- In2Rh2Sn (P-3m1), (10-10) slab, 11.5 Å film: HISS+SOC (remark: doubtful: it includes the strain energy of another functional's geometry) surface energy 1.49 J/m²
- chalcopyrite CuInSe2 (I-42d), Br substituting for Se, 1 in 16: PBEsol substitution energy 0.72 eV
- In2SnO5 (Cmcm), (001) surface, 15.7 Å film: r2SCAN ionization energy 6.90 eV
- Al3Sc3Si2Zn (P-62m), Au_Zn, 25% Au: r2SCAN density of states within about 0.4 eV of the Fermi level 0.465 states/eV per atom